DFT results

α-cristobalite SiO2(101) with a single-silanol density of 4.9 nm⁻², band of the bend of CH bonded to two C and Mg (the 3rd highest in wavenumber of 4 such; 2 modes per cell) at the reacting site after the step O-SiMe3* + MgCp2 → O-Mg(C5H5)* + Si(C5H5)Me3 (earlier: SiMe3(NMe2) binds at O-H and loses NMe2 as HNMe2), computational cell 1.6 nm² in area / r²SCAN+rVV10 (remark: not checked against measurements; the product may have lower forms) / infrared intensity per cell for polarization perpendicular to the surface 4.3 km/mol